DFT results

We ran GGA-PBE on AgCo (space group P$\bar{6}$m2) (ε_[1$\bar{1}$00] = -1.2%, uniaxial) and found that its net magnetic moment μ is 0.9 μ_B/atom.
We ran SevenNet-l3i5+D3(BJ) (machine-learned potential) on Ta$_2$YLaO$_8$ (space group P2) and found that its mean atomic volume is 13 Å³ per atom.
When WC-type niobium mononitride is calculated with RPBE, the DOS within ~0.2 eV of E$_F$ is 0.108 states/eV per atom.
When HfSiC$_2$ (space group P6$_3$mc) is calculated with SevenNet-0 (machine-learned potential), the mean atomic volume is 13 Å³ per atom.